Computed values

DFT (LDA) gives TiNbGa6 [P4/mmm] a formation energy of -0.42 eV per atom. SOGGA11 gives TiPd2 [I4/mmm] (-1% strain applied along the [001] axis) a volume of 15.7 Å³ per atom. DFT-PBEsol predicts that TaRhNi2 [P4/mmm] has a density of states within about 0.2 eV of the Fermi level of 0.333 states/eV per atom, a mean Fermi velocity of 2.589 10⁵ m/s, a shear modulus (Hill average) of 127.7 GPa, a Young's modulus (Hill average) of 329.2 GPa, an elastic constant C11 of 394.0 GPa and an elastic constant C12 of 215.9 GPa. DFT-r2SCAN predicts that SrAg5 [F-43m] has a density of states within about 0.2 eV of the Fermi level of 0.444 states/eV per atom. DFT-HSE06 predicts that HfZrPt4Ni2 [I4/mmm] has a density of states within about 0.4 eV of the Fermi level of 0.197 states/eV per atom, a shear modulus (Hill average) of 112.6 GPa, a Young's modulus (Hill average) of 290.0 GPa, a highest zone-centre vibration of the computed cell of 211.8 cm⁻¹, an energy of mixing from HfPt2Ni and ZrPt2Ni in the P4/mmm structure of 0.874 meV/atom and a Poisson's ratio (Hill average) of 0.288. SG4 predicts that Pd2Sn3 [P-3m1] has a calculated band gap of 0.00 eV. DFT-PBEsol gives zinc blende GaN (remark: doubtful) a mean lattice thermal conductivity at 300 K of 210.5 W/(m K). In experiments on GaN (P63mc), the thermal conductivity is 2 W/(cm K) (300 K). DFT-HSE06 predicts that Zr2CO [P4/mmm] has a lowest optical phonon at the zone centre (negative if imaginary) of 191.2 cm⁻¹. PET-OMat-S (machine-learned potential) gives Ga2Al2PSbAs2 [Fmm2] a longitudinal speed of sound in a polycrystal of 5.146 km/s, a transverse speed of sound in a polycrystal of 2.992 km/s and an elastic Debye temperature of 341.0 K. GFN1-xTB (tight binding) gives In3Al2P5 [I-4m2] ((001) plane strained biaxially by +2%, remaining dimensions unchanged) an energy relative to the unstrained cell of 8.894 meV/atom and a mean in-plane stress, positive in tension of 2.792 GPa. MACE-MPA-0 (machine-learned potential) gives Au3NbSeTe3 [R3m] a volume of 30.1 Å³ per atom. DFT-HSE06 predicts that La2CrMoO8 [C2] (+3% strain applied along the [001] axis) has a largest spin moment on one atom of 1.663 μB. DFT-PBEsol predicts that HfTiO4 [P21/m] (remark: without LO-TO splitting) has a highest zone-center phonon of 982 cm⁻¹. DFT-HSE06 predicts that SnZnSe2 [P63mc] (remark: doubtful: it includes the strain energy of another functional's geometry) has a formation energy of -0.50 eV per atom. r²SCAN+D3(BJ) gives CsH2I [Pmmn] a density of 3.549 g/cm³, a mean distance to the nearest neighbour of 1.962 Å, a lattice constant a of 5.448 Å, a lattice constant b of 5.632 Å, a lattice constant c of 7.986 Å and a mean distance from the Cs site to its 2 nearest neighbours of 3.258 Å. r²SCAN+rVV10 gives SnPb2O4 [P1] ((001) plane strained biaxially by +4.5%, remaining dimensions unchanged) (remark: without LO-TO splitting) a highest zone-center phonon of 628 cm⁻¹.